Simulation summary

Within r2SCAN+rVV10, amorphous Al65Ti19Sr16 oxide (remark: a learned potential made the glass) is found to have an optical dielectric constant of 3.21 and an ε(0) of 11.4.
58.1HfO2–16.3Al2O3–25.6SiO2 glass (mol%) was studied in r2SCAN+rVV10 (remark: a learned potential made the glass), where its optical dielectric constant equals 3.45 and its ε(0) equals 12.3.
Within r2SCAN+rVV10, amorphous LaAlO3 (remark: a learned potential made the glass) is found to have an optical dielectric constant of 3.59 and an ε(0) of 18.5.
amorphous Si59Ca18P17Al6 oxide was studied in r2SCAN+rVV10 (remark: a learned potential made the glass), where its optical dielectric constant equals 2.35 and its ε(0) equals 5.73.